Compound  Space group  Case  Method  Remark  Result
orthorhombic GdNi2Ga  #62  -  DFT (r2SCAN)  the magnetic order is undecided  maximum local moment m_max 7.06 μ_B; magnetisation μ0M 1.30 T; magnitude of the spin polarisation P at the Fermi energy 6 %; energetic preference for ferromagnetism over the lowest-lying alternative ordering 3 meV per magnetic atom
AlB2-type BaGa2  -  -  r2SCAN+rVV10  -  enthalpy of formation -0.6 eV/atom
hexagonal Co3GaSn2  #191  -  DFT (r2SCAN)  -  enthalpy of formation 0.0 eV/atom
half-Heusler ScPdSb  -  (310) face  DFT (r2SCAN)  -  surface energy per unit area 1.4 J/m²